First-principles data

According to vdW-DF3-opt2, NaORb (R-3m, rhombohedral) has a crystal density of 3.27 g/cm3 and an E_hull (compound itself excluded from the hull) of 40 meV atom⁻¹. At the r²SCAN level, Sr2Os2O7 (Fd-3m) shows a crystal density of 7.73 g/cm3, an E_hull (compound itself excluded from the hull) of 55 meV atom⁻¹ and a cohesion energy of 5.54 eV/atom.